Simulation summary

The (0001) facet of Hf2NaNS2 (space group P-3m1) was studied in DFT (r2SCAN), where its surface energy σ equals 0.8 J m⁻².
AuSO4 (space group Pbca) was studied in derived from HSE06+D3, and from the study of self-trapping (r²SCAN+rVV10, with the carrier's self-interaction removed), with any spin-orbit correction, where its calculated band gap (including any spin-orbit correction) minus the self-trapped hole level depth equals 2.52 eV.